Calculated properties

According to DFT (LDA), the (11-20) surface of Y2PTe (P63/mmc) (6.1 Å film) has a work function Φ of 3.69 eV.
According to DFT (LDA), In replacing Ga (In_Ga) (next to 4 N) in Ga2AlN2P (P3m1) (1/8 substitution) (remark: doubtful: it includes the strain energy of another functional's geometry) has an energy of substitution of 0.92 eV.
At the DFT (r2SCAN) level, a neutral Se vacancy (site 2 of 4) in a sheet of Nb3ReSe8 (36-atom cell) shows an average DOS within approximately ±0.4 eV of the Fermi level of 0.424 states/eV per atom and a net magnetic moment of the simulation cell (spin only) of 0.001 μ_B.
At the DFT (LDA) level, a neutral Cu-on-S antisite (next to 1 Cu and 3 Sc) in Sc5CuS8 (F-43m) (28-atom cell, from the pure elements) (remark: doubtful: it includes the strain energy of another functional's geometry) shows a formation enthalpy of 5.07 eV.